Simulation summary

Task: estimate the r2SCAN+rVV10 result for an AbC AbC-stacked parallel MgCl2-on-HfS2 heterobilayer (sites lettered from the bottom, anions in capitals, strained to a common lattice) (remark: not checked against measurements).
Answer: interlayer separation measured between the facing planes of atoms 3.099 Å, out-of-plane potential difference (top minus bottom, in vacuum) 89.6 mV, interlayer shear mode of rigid layers 18.7 cm-1, rigid-layer compressional mode frequency 37.8 cm-1 and net number of electrons transferred per unit area from the lower layer to the upper layer -2.15 ×10¹² cm⁻²

Q: What does rev-vdW-DF2 give for the surface reaction SiH4_ads → SiH3_ads + H_ads on Rh(211) with 5.6 × 10¹⁴ cm⁻² of preadsorbed Cl (1.07 nm² cell) (remark: this method missed its lab check on clean surfaces' barriers; an adsorbed state may be short-lived; only a state on top of the layer, and a chemisorbed one may have been missed; it may split as it lands; no saddle, as the path falls straight to the products; the top lies below the separated reactants or products)?
A: The ΔE_max of the proposed path vs. adsorbed reactant is -0.07 eV.

Task: estimate the r2SCAN+rVV10//rev-vdW-DF2 result for the elementary step cyclo[CH2CH2CH2CHCH]* → cyclo[CH2CH2CHCHCH]* + H* on D0₂₃-type ZrAl3(110) with Al termination (remark: not checked against measurements).
Answer: reaction energy for separately adsorbed reactants and products 0.11 eV

Q: What does HISS give for V_O near the GeO2/Ge(001) interface (0.4 Å into the amorphous GeO2 from interface 1) (remark: one site in one model; a metastable level in HSE06; the same calculation in HSE06 missed its lab check)?
A: The Fermi energy relative to the Ge VBM at which charge states -1 and -2 are equally stable is 0.70 eV.

Q: What does r2SCAN-D4/SMD//B3LYP-D4 with no outer waters give for the aqueous conversion of [Ge(C2H4O2)(OH)4]²⁻ (octahedral, singlet, ligand bound by 2 alcohol O) to [Ge(C2H5O2)(OH)5]²⁻ (octahedral, singlet, ligand bound by 1 alcohol O, protonated at alcohol O) (balanced by liquid water; ligand, in any protonation state: ethylene glycol) (remark: not checked against measurements)?
A: The standard Gibbs free energy change at 25 °C is 21.8 kJ/mol.

Task: estimate the r2SCAN with HSE06 band edges result for Ir on Ga's site in CuAu-ordered GaAlAs2 (P-4m2) (an ordered alloy) (remark: spin-orbit coupling matters here, and is left out; less sure for a partly filled d or f shell).
Answer: E(+/0) - E_VBM 0.69 eV, E_CBM - E(+/0) 1.16 eV, E(0/-) - E_VBM 1.07 eV and E_CBM - E(0/-) 0.77 eV

Task: estimate the rev-vdW-DF2 result for a ZrS2/CuInP2Se6 heterostructure (monolayer on polar monolayer) (√3×√3 on 1×1 cells, rotated by 30°, the polar layer strained to fit, the polar layer's dipole away from ZrS2, which lies on its side without the Cu) (remark: not checked against measurements).
Answer: valence band edge referenced to the upper vacuum level -5.902 eV and CB edge position vs. top vacuum level -5.506 eV

Q: What does RPBE//rev-vdW-DF2 give for CH dissociation (CH* → C* + H*) on Ir(111) with atomic nitrogen preadsorbed at 3.9 nm⁻² (1.03 nm² cell) (remark: not checked against measurements)?
A: The reaction energy for separately adsorbed reactants and products is 0.80 eV.

Q: What does HSE06 ΔSCF on r2SCAN geometries give for Ga on Al's site next to Ga on Al's site in wurtzite AlN (P63mc) (charge 0, atom: Ga with 4 N at 1.94 to 1.95 Å, part of the defect) (remark: such values missed their lab check, which had only other elements)?
A: The Ga 2p core-level shift with respect to Ga_Al in the 0 charge state is -0.03 eV.

Task: estimate the transition-state theory on PBEsol with r2SCAN+rVV10's prefactor result for a Cu adatom on Mo(211) (remark: the same calculation in r2SCAN+rVV10 missed its lab check on barriers; the prefactor is assumed, and may be tenfold off).
Answer: exchange rate per path with a surface atom at 25 °C 2.5e-16 s⁻¹, exchange rate per path with a surface atom at 100 °C 1.1e-10 s⁻¹, exchange rate per path with a surface atom at 250 °C 0.00027 s⁻¹ and exchange rate per path with a surface atom at 400 °C 0.97 s⁻¹

Q: What does HSE06 ΔSCF on r2SCAN geometries give for a Ga atom (with a share of the trapped electrons; neighbours O at 1.89, 1.90 and 1.93 Å; nearest metal Ga at 2.63 Å; 1.65 Å from the defect) at an O vacancy (charge 0; the missing O was bonded to 3 Ga; nearest metals Ga at 1.6 Å, Ga at 1.7 Å, Ga at 2.3 Å, Ga at 3.2 Å and Ga at 3.3 Å) in a-Ga-Zn-O (cation ratio Ga:Zn = 5:1) (remark: not checked against measurements; a learned potential made the glass; includes a lasting rearrangement of the glass)?
A: The Ga 2p chemical shift in binding energy, referenced to the average of all Ga sites in the defect-free film is -0.31 eV.

Q: What does rev-vdW-DF2 give for SiHI2 adsorbed on Si-terminated CoSi2(111) precovered with 1.3 iPr-amd per nm² (1.49 nm² cell, iPr-amd: N,N'-diisopropylacetamidinate) (remark: this method missed its lab check on clean surfaces)?
A: The formation energy w.r.t. HI(g) + SiH4(g) + H2(g) is -2.44 eV.

Q: What does HSE06 hybrid DFT give for the carbon–sulfur complex (C_Ge–S_Ge) in Ge (at the measured lattice, charge +1, spin 1/2, about C3v symmetry, nucleus: C with 3 Ge at 1.99 to 2.00 Å, part of the defect and with the most spin)?
A: The ¹³C hyperfine tensor eigenvalue with the smallest absolute value is 47.8 MHz, the A(¹³C) principal value (second largest in magnitude) is 47.8 MHz, the largest-magnitude principal component of the carbon-13 HFC tensor is 223 MHz and the core-polarization contribution to the ¹³C isotropic hyperfine coupling constant is -71.3 MHz.

Q: What does HSE06 hybrid DFT give for the nitrogen–sulfur complex (N_C–S_C) in cubic diamond (C) (charge +2, spin 1/2, about C3v symmetry, nucleus: S with 3 C at 1.68 Å and 1 N at 1.98 Å, part of the defect, 1.98 Å from the atom with the most spin) (remark: the isotropic part lacks core polarization)?
A: The ³³S Fermi contact hyperfine coupling is 243 MHz and the ³³S axial hyperfine coupling constant b (where A∥ = a + 2b) is 43.0 MHz.

Q: What does ωB97M-V//r2SCAN+rVV10 give for the reaction O-ZnCl* + H2O → O-Zn(OH)* + HCl (co-reactant's ligand exchange; following O-H* + ZnCl2 → O-ZnCl* + HCl; the grafted Zn is bonded to one O and two OH of the surface) on hydroxylated β-Ga2O3(010), with 5.8 terminal OH and 5.8 bridging OH per nm² (1.37 nm² cell) (remark: not checked against measurements; the reference surface relaxed to a lower form)?
A: The ΔE_ads before reaction (negative if bound) is -0.81 eV, the reaction energy from separated reactants to separated products is 0.93 eV, the ΔE_rxn from the separated reactants to the separated products, at the most favourable site found is 0.79 eV, the reaction energy ΔE, separated reactants → adsorbed products (before desorption) is 0.77 eV and the ΔE_des of the gaseous product is 0.16 eV.

Task: estimate the HSE06-D3(BJ)//r2SCAN+rVV10 result for the reaction Y-O-H* + GaMe3 → Y-O-GaMe2* + CH4 (next cycle's ligand exchange; following O-H* + YCp3 → O-Y(C5H5)2* + CpH and then O-Y(C5H5)2* + H2O → O-Y(C5H5)(OH)* + CpH and then O-Y(C5H5)(OH)* + H2O → O-Y(OH)2* + CpH; the grafted Y is bonded to three O and one OH of the surface) on OH-terminated α-cristobalite SiO2(101) with 4.9 OH nm⁻² as single silanols (1.63 nm² cell) (remark: r2SCAN+rVV10 missed its lab check on barriers; a surface group had already gained or lost an atom, unlike in the equation; the starting fragment isn't quite the equation's).
Answer: activation energy from the adsorbed state 1.42 eV, transition-state energy relative to the separated reactants 0.02 eV and reverse activation energy relative to the adsorbed products 1.60 eV

Q: What does PBE0-D3(BJ)/SMD//B3LYP-D4 give for the reaction Ge(GeH3)(OH)2-GeH3 + H2O (Ge-Ge cleavage, aqueous, Ge cluster model) (1 further explicit water, in pure water, direct path with no adduct) (remark: this method missed its lab check)?
A: The Gibbs free energy of association of the separated reactants into the reactant complex at 25 °C is 11.0 kJ/mol, the Gibbs energy of the transition state relative to the separated reactants (Ge-O forming, Ge-Ge breaking and H transfer, 25 °C) is 152.0 kJ/mol and the Gibbs free energy of the product complex relative to the separated reactants at 25 °C is 14.5 kJ/mol.

Q: What does r2SCAN+rVV10 give for a 4-atom Mg cluster on bare InP(110) (remark: this method missed its lab check; reactions weren't searched for, so a lower one may exist)?
A: The energy of a surface-bond-breaking form relative to the ground-state intact form is -1.53 eV.

Q: What does LAK on r2SCAN geometries give for a Zn atom (bonded to 4 O; 3.44 Å from the defect) at an O vacancy with one H 2.9 Å away (charge -1; as H on metal; the missing O was bonded to 2 Ga and 1 Zn; the metals nearest to the vacant site are In at 2.1 Å, In at 2.1 Å, Zn at 2.2 Å, Zn at 3.3 Å and Ga at 3.4 Å) in amorphous 2:1:2 indium-gallium-zinc oxide (remark: such values missed their lab check; a learned potential made the glass; it may ionize in a larger cell; metals trap two of the electrons, and in HSE06 such forms are almost never as stable as charge +1; includes a lasting rearrangement of the glass)?
A: The ⁶⁷Zn C_Q is 35.9 MHz.

Q: What does r2SCAN+rVV10//rev-vdW-DF2 give for the reaction Rh(CH2CHCH2)(CO)2* → Rh(CH2CCH2)(CO)2* + H* on Si-terminated MnP-type RhSi(011) (axes b < a < c) precovered with 7.6 I per nm² (1.58 nm² cell) (remark: the same calculation in rev-vdW-DF2 missed its lab check on clean surfaces' barriers; an adsorbed state may be short-lived)?
A: The activation barrier relative to the adsorbed reactant is 3.17 eV.

Q: What does rev-vdW-DF2//r2SCAN+rVV10 give for the ligand transfer F* + SiCl4 → Cl* + SiFCl3, which hands Cl to a top Al atom (originally bonded to 3 O and 3 F; already with 2 Cl in place of as many F) on (0001) surface of fluorinated α-Al2O3, 15.3 F atoms/nm² (1.37 nm² cell) (remark: r2SCAN+rVV10 missed its lab check on barriers; a higher saddle may lie on the way; a lower path may exist; a surface atom is also pulled from its site)?
A: The activation energy from the adsorbed state is 2.40 eV, the transition-state energy relative to the separated reactants is 2.09 eV, the reverse activation energy from the adsorbed products is 0.97 eV and the largest cumulative energy rise from any state to a later one on the reaction and desorption pathway is 2.40 eV.

Task: estimate the r2SCAN with half a core hole result for an O atom (neighbours Zn at 1.89 Å (which has 4 O), In at 2.13 Å (6 O), In at 2.19 Å (6 O), In at 2.23 Å (5 O)) in a-In-Zn-O (cation ratio In:Zn = 5:1) (defect-free, quenched sample 5, 1 eV broadening, energy scale calibrated to ZnO's measured peak) (remark: such values missed their lab check; a learned potential made the glass).
Answer: O K-edge absorption onset at a cross section of 0.25 Mb 531.66 eV, center of gravity of the O K-edge absorption from 528 to 548 eV 538.82 eV, energy of the 1st of 2 peaks in the oxygen K-edge X-ray absorption spectrum 534.7 eV and hν at the 2nd of 2 O K-edge absorption maxima 539.3 eV

Task: estimate the rev-vdW-DF2 result for SiH3CH3 on Si-terminated NbSi2(10-12) with 16.3 F atoms per nm² preadsorbed (1.53 nm² cell) (remark: this method missed its lab check on clean surfaces; the surface itself rearranges; it may split as it lands; the layer has a lower arrangement that the search missed; may include a further rebuilding of the surface; it binds differently on the clean surface).
Answer: change in adsorption energy relative to the clean surface (positive = weaker binding) 0.57 eV

Task: estimate the LAK ΔSCF on r2SCAN geometries result for an O atom (bonded to 2 Zr at 2.02 to 2.20 Å and 1 W at 2.09 Å; 2.4 Å from the defect's centre; 1.8 Å into the orthorhombic Hf0.5Zr0.5O2 from the electrode's outer plane that the polarization points towards) at F on O's site (2.4 Å into the orthorhombic Hf0.5Zr0.5O2 from the electrode's outer plane that the polarization points towards) in a stack of metal–insulator–metal stack of o-Hf0.5Zr0.5O2 and two W(001) contacts, enriched in oxygen by 6.0 atoms per nm² (remark: atoms' shifts narrowly missed their lab check; one small model of the interface; the stack has a lower, rebuilt form).
Answer: O 1s CLS vs. the same atom with the defect absent 0.33 eV

Task: estimate the r2SCAN meta-GGA result for an In atom (with a share of the trapped electrons; neighbours O at 2.12, 2.13, 2.15 and 2.16 Å; nearest metal In at 2.84 Å; 2.08 Å from the defect) at an O vacancy (charge 0; the missing O was bonded to 3 In; nearest metals In at 1.4 Å, In at 2.1 Å, In at 2.2 Å, Ga at 3.1 Å and Zn at 3.3 Å) in amorphous In-Ga-Zn oxide (In:Ga:Zn = 2:3:1) (remark: a learned potential made the glass).
Answer: n_s(defect) − n_s(no defect) within the same atom's sphere 0.06

Task: estimate the RPBE result for Ga diffusion along the Σ5(210)[001] STGB in fcc Cu (remark: the same calculation in r2SCAN missed its lab check).
Answer: segregation energy from the Cu lattice interior, most stable bulk site as reference (negative = stable segregation) -0.16 eV

Q: What does r2SCAN on r2SCAN+rVV10 geometries give for an N atom (in C6H17HfN2O; bonded to 2 C and Hf) of the adsorbed product of the step O-Hf(NEtMe)3* + H2O → O-Hf(NEtMe)2(OH)* + HNEtMe (earlier: Hf(NEtMe)4 binds at O-H and loses NEtMe as HNEtMe) on ZrO2(-111) (monoclinic, hydroxylated, bridging OH at 4.5 nm⁻²) (coverage 0.75 per nm²) (remark: the product may have lower forms)?
A: The ground-state partial charge on N from Bader analysis is -1.33 e, the Bader charge of N with the core hole (hole charge included) is -1.21 e and the Bader electrons gained by the adsorbate upon core-hole creation (overestimates the charge transfer) is 0.20.

Q: What does HSE06 on r2SCAN geometries give for an O atom (bonded to 1 Ga and 2 Zn; 3.24 Å from the defect) at interstitial H (charge +1; as a hydroxyl; nearest metals Zn at 2.4 Å, In at 2.5 Å, Zn at 2.5 Å, In at 2.6 Å and Zn at 2.7 Å) in amorphous In-Ga-Zn oxide (In:Ga:Zn = 1:1:4) (remark: such values missed their lab check; a learned potential made the glass; includes a lasting rearrangement of the glass)?
A: The NQCC C_Q for ¹⁷O is 4.86 MHz.

Task: estimate the r2SCAN meta-GGA result for the 11 O atoms (those within 4 Å of the defect) at an O vacancy (charge +2; the missing O was bonded to 4 In; nearest metals In at 2.1 Å, In at 2.3 Å, In at 2.6 Å, In at 2.7 Å and In at 3.3 Å) in amorphous In2O3 (remark: not checked against measurements; a learned potential made the glass; without the cell's charged background, about 0.2 eV higher per unit of positive charge).
Answer: initial-state ⟨E_B(defect) − E_B(no defect)⟩ for the O 1s level of the same atoms 0.25 eV

Task: estimate the rev-vdW-DF2 result for CNH2(a) → NH2(a) + C(a), RuAl(110), Al/Ru termination (remark: this method missed its lab check).
Answer: activation barrier relative to the adsorbed reactant 1.24 eV

Q: What does ωB97M-V/SMD//B3LYP-D4 give for the aqueous cleavage of the Si-O bond of Si(OH)F2-OH by H3PO4 with H3O⁺ (3 further explicit waters, etchant at 1 mol/L, its parts already together, associative path) (remark: this method missed its lab check)?
A: The Gibbs free energy of the product complex relative to the separated reactants at 25 °C is 31.2 kJ/mol.

Task: estimate the r2SCAN+rVV10 result for the etch step (*N)2(*NH)Si(NH2) + HCl(g) → (*N)2SiCl(NH2)···*NH2 (HCl adding across the Si-N back bond (to *NH)) on a-Si3N4 with 4.3 NH2/nm² and 4.3 NH/nm² (at the Si that starts bonded to N at 1.71, N at 1.71, N at 1.81 and N at 1.85 Å, 1.16 nm² cell) (remark: one patch of a glass that a learned potential made; one site of one small amorphous model; the surface is metastable, as it has a lower form).
Answer: highest occupied orbital energy of the initial slab on the absolute vacuum scale -4.52 eV and E_LUMO (slab, before reaction, vs. vacuum) -0.78 eV